Computed values

trigonal NaLaCu2P2 (P-3m1, #164)
functional: r²SCAN+rVV10
net magnetic moment: 0.00 μB per atom

CeCu2Si (Cmcm)
functional: r2SCAN
net magnetic moment: 0.00 μB per atom

Ra5Nb4O15 (P-3m1)
functional: r2SCAN
net magnetic moment: 0.00 μB per atom

tetragonal Nb2Au3 (I4/mmm, #139)
functional: r²SCAN+rVV10
net magnetic moment: 0.00 μB per atom

tetragonal RhPd2 (I4/mmm, #139)
functional: r2SCAN
net magnetic moment: 0.75 μB per atom

cubic aluminum arsenide
functional: r2SCAN
net magnetic moment: 0.00 μB per atom

monoclinic Mg17InAl11 (Cm, #8)
functional: r2SCAN
net magnetic moment: 0.00 μB per atom

monoclinic AgIn(SeO4)2 (C2/m, #12)
functional: r²SCANh
net magnetic moment: 0.00 μB per atom

tetragonal SrSc8In23 (P4/mmm, #123)
functional: r2SCAN
net magnetic moment: 0.00 μB per atom

AsTeS2 (P1)
functional: vdW-DF3-opt2
net magnetic moment: 0.00 μB per atom

rhombohedral bismuth sodium titanate (R3, #146)
functional: r2SCAN
net magnetic moment: 0.00 μB per atom

rhombohedral K4MgCl6 (R-3c, #167)
functional: r2SCAN
net magnetic moment: 0.00 μB per atom

pyrite-type GeN2
functional: r²SCAN+rVV10
net magnetic moment: 0.00 μB per atom

monoclinic InIr2O6 (P21/m, #11)
functional: r2SCAN
net magnetic moment: 0.00 μB per atom

orthorhombic Y3Mg2Pd3 (Cmcm, #63)
functional: r2SCAN
net magnetic moment: 0.00 μB per atom

CuMnTe4 (P21/c)
functional: r²SCAN+rVV10
net magnetic moment: 0.69 μB per atom